{"compound": "NaNbSe₂", "space_group": "P6₃/mmc", "system": "carriers: electrons", "method": "full matrix elements in PBEsol, on HSE06's bands", "electron mobility from full matrix elements [cm²/(V s)]": 140}